Computed values

surface reaction Ru(PF3)2_ads → Ru(PF3)_ads + PF3_ads over Ru(0001)
functional: optB88-vdW//rev-vdW-DF2
remark: this method puts whole depositions too far uphill; a bond is so stretched that an adsorbate may be little more than its pieces; a ligand is bound by another atom than usual
surface reaction energy ΔE, each adsorbate in its own cell: -0.58 eV

bond scission of adsorbed CH2CHCCH that gives CH2CHCC* and H* on molybdenum (111)
functional: rev-vdW-DF2
remark: not checked against measurements
surface reaction energy ΔE, each adsorbate in its own cell: -0.45 eV

amorphous SiO2 with 4.1×10¹⁴ OH/cm², reaction MoOF4 → MoOF3* + F* at a full inhibitor layer of (dimethylamino)trimethylsilane (bound by SiMe3(NMe2) + H* → SiC3H9* + C2H7N; 2.8 per nm²), less one molecule per cell,, 1.45 nm² cell
functional: ωB97M-V//r²SCAN+rVV10
remark: not checked against measurements; one patch of a glass that a learned potential made; the slab has a lower form
adsorbed-product state energy with respect to the isolated reactants: -0.77 eV

surface reaction Rh(CH2CHCH2)(CH2CHCH)_ads → Rh(CH2CHCH2)_ads + CH2CHCH_ads over Rh(111)
functional: rev-vdW-DF2
remark: this method puts whole depositions too far uphill
surface reaction energy ΔE, each adsorbate in its own cell: 0.38 eV

the reaction CCO* → C2* + O* on Ir(111)
functional: r²SCAN+rVV10//rev-vdW-DF2
remark: not checked against measurements
surface reaction energy ΔE, each adsorbate in its own cell: 1.26 eV